intermediate 2 for H₃O⁺-promoted hydrolysis of the Si–O bond of SiF₃–OSiH₃, a cluster model of SiO₂, in water, 2 further explicit waters, etchant at 1 mol/L, associative path; at this point: adduct | B3LYP-D4/C-PCM | Si-O distance (bond to the leaving group): 1.886 Å
the second transition state in the aqueous cleavage of the Si-O bond of Si(OH)3-OB(OH)2 (a cluster model of borosilicate glass) by HF with H3PO4, 3 further explicit waters, etchant at 1 mol/L, its parts already together, associative path; at this point: H transfer | B3LYP-D4/C-PCM | Si-O distance (bond to the leaving group): 1.735 Å | magnitude of the imaginary frequency: 522 cm-1
the second transition state in the aqueous cleavage of the Si-O bond of Si(OSiH3)(OH)2-OSiH3 (a cluster model of SiO2) by water, 4 further explicit waters, in pure water, associative path; at this point: 2 H transfers | B3LYP-D4/C-PCM | Si-O distance (bond to the leaving group): 1.758 Å | magnitude of the imaginary frequency: 438 cm-1
intermediate in the aqueous cleavage of the Si-O bond of Si(OH)3-OPO(OH)2 (a cluster model of phosphosilicate glass) by two HF, 3 further explicit waters, etchant at 1 mol/L, its parts already together, associative path; at this point: adduct | B3LYP-D4/C-PCM | Si-O distance (bond to the leaving group): 1.782 Å | Si-F distance (new bond): 1.702 Å | angle between the new bond and the bond to the leaving group: 179 degrees
second transition state in the aqueous cleavage of the Si-O bond of Si(OH)F2-OH by water (helped by H3PO4), 3 further explicit waters, etchant at 1 mol/L, associative path; at this point: H transfer | B3LYP-D4/C-PCM | Si-O distance (bond to the leaving group): 1.674 Å | magnitude of the imaginary frequency: 493 cm-1
the first intermediate in the aqueous cleavage of the Si-O bond of Si(OH)3-OGe(OH)3 (a cluster model of SiGe's oxide) by HF with H3PO4, 3 further explicit waters, etchant at 1 mol/L, its parts already together, associative path; at this point: adduct | B3LYP-D4/C-PCM | Si-O distance (bond to the leaving group): 1.758 Å | Si-F distance (new bond): 1.718 Å | angle between the new bond and the bond to the leaving group: 178 degrees
first intermediate in H₃PO₄-induced Si–O bond rupture in water for a SiF₃–OSi(OH)₃ cluster representing SiO₂, no further explicit waters, etchant at 1 mol/L, associative path; at this point: adduct | B3LYP-D4/C-PCM | Si-O distance (bond to the leaving group): 1.634 Å
second intermediate in the aqueous cleavage of the Si-O bond of SiF3-OAl(OH)3⁻ (a cluster model of a silicate of Al) by HF with H3O⁺, 3 further explicit waters, etchant at 1 mol/L, its parts already together, associative path; at this point: adduct | B3LYP-D4/C-PCM | Si-O distance (bond to the leaving group): 1.699 Å
second intermediate in the aqueous cleavage of the Si-O bond of SiF3-OSiH3 (a cluster model of SiO2) by NH2OH (by its O), 3 further explicit waters, etchant at 1 mol/L, associative path; at this point: adduct | B3LYP-D4/C-PCM | Si-O distance (bond to the leaving group): 1.660 Å
second intermediate in the aqueous cleavage of the Si-O bond of SiF3-OZr(OH)3 (a cluster model of a silicate of Zr) by H3PO4, 3 further explicit waters, etchant at 1 mol/L, associative path; at this point: adduct | B3LYP-D4/C-PCM | Si-O distance (bond to the leaving group): 1.799 Å
first transition state in the aqueous cleavage of the Si-O bond of Si(OH)-O at a corner of the cube Si8O12, whose other corners bear H (a cluster model of SiO2) by water (helped by H3PO4), 3 further explicit waters, etchant at 1 mol/L, associative path; at this point: Si-O forms and 2 H transfers | B3LYP-D4/C-PCM | Si-O distance (bond to the leaving group): 1.788 Å | magnitude of the imaginary frequency: 482 cm-1 | Si-O distance (forming bond): 1.815 Å | angle between the forming bond and the bond to the leaving group: 172 degrees
the reactant complex of the gas-phase ligand exchange Cu(acac)2 + SiH(CH3)3 → CuH(acac) + Si(CH3)3(OC(CH3)(CHC(CH3)(O))), doublet; acac: acetylacetonate | ωB97X-D3(BJ) | Si-O distance (bond that the reaction forms): 3.68 Å | Si-O Mayer bond order (bond that the reaction forms): 0.00
SiCl(CH₃)(OH)₂ + H₂O → SiCl(OH)₃ + CH₄ (gas-phase protonolysis) | ωB97X-D3(BJ) | Si-O distance (new bond in the first product): 1.62 Å | Si-O Mayer bond order (new bond in the first product): 1.29 | Hirshfeld charge on the Si in the first product: 0.52 e | H-C distance (new bond in the second product): 1.10 Å | H-C Mayer bond order (new bond in the second product): 1.00
second transition state in the aqueous cleavage of the Si-O bond of Si(OH)2-O in the ring Si(OH)2O(SiH2O)4 (a cluster model of SiO2) by two HF, 3 further explicit waters, etchant at 1 mol/L, its parts already together, associative path; at this point: H transfer | B3LYP-D4/C-PCM | Si-O distance (bond to the leaving group): 1.857 Å | magnitude of the imaginary frequency: 347 cm-1
second intermediate in the aqueous cleavage of the Si-O bond of Si(OH)3-OH by HF2⁻, 4 further explicit waters, etchant at 1 mol/L, associative path; at this point: adduct | B3LYP-D4/C-PCM | Si-O distance (bond to the leaving group): 1.886 Å | Si-F distance (new bond): 1.708 Å | angle between the new bond and the bond to the leaving group: 175 degrees